Calculated properties

compound	space group	theory	remark	energy of formation [eV per atom]
NiPdHg2	P4/mmm	PET-OMat-S (machine-learned potential)	-	0.1
Cu2AlGaSSe3	P1	MS2	doubtful: it includes the strain energy of another functional's geometry	-0.6
triclinic C₂₈H₁₄S₂	P1̄	r2SCAN+D3(BJ)	doubtful: the cell isn't fully relaxed	0.0
tetragonal CaP₂O₄	I4/mmm	PBEsol	-	-1.7
tetragonal Ti₂MnRh₂CuGa₂	P4̄m2	mBEEF	-	-0.7
HgGaAlSe3Te	P1	N12	-	-0.5
rhombohedral Ag₄CuCl₅	R3m	AM05	doubtful: it includes the strain energy of another functional's geometry	-0.3
tetragonal Ta₄AlW₅	P4/mmm	HSE06	-	0.0